{"formula": "2H-MoSe2 (P63/mmc) with Re on 3.12% of the Mo sites (5.0×10²⁰ cm⁻³)", "case": "bulk layered crystal, periodic array of neutral dopants, at the undoped r2SCAN+rVV10 lattice, no spin-orbit coupling", "xc": "r2SCAN on r2SCAN+rVV10 geometries", "remark": "not checked against measurements", "share of the conduction band edge on Re [%]": 8.7, "spin splitting of the conduction band edge (minority minus majority) [eV]": 0.014}